First-principles data

Crystal, Case, Theory, Remark, Result
OH-terminated α-cristobalite SiO2(101) (4.9 single silanols/nm²), "etch step (*NH)3SiF + H(g) → (*NH)2SiF• + *NH2 (H• breaking the Si-N back bond, from the N side; NH in place of three of the site's O neighbours), 1.63 nm^2 surface supercell", HSE06-D3(BJ)//r²SCAN+rVV10 with a ωB97M-V cluster correction, not checked against measurements, "adsorption energy E_ads prior to reaction, with negative values for exothermic adsorption 0.08 eV; ΔE_rxn (separated reactants → product) 0.49 eV"
"H-covered Si(001)-(2×1) with rebonded SB step edges, apart from the reacting sites", "reaction SiH3CH3(g) → SiH3* + CH3* (dissociative adsorption) at two neighbouring rebonded atoms at a step's foot (bare Si and bare Si), periodic surface cell, 4.73 nm²", r²SCAN+rVV10, not checked against measurements, "E_ads of the unreacted molecule (negative = bound) -0.30 eV; reaction energy ΔE, separated reactants → product -2.50 eV"